Task: estimate the PBE result for CrMoB4 [P-6m2, No. 187] (using the WMoB4 cell parameters).
Answer: average DOS within approximately ±0.4 eV of the Fermi level 0.406 states/eV per atom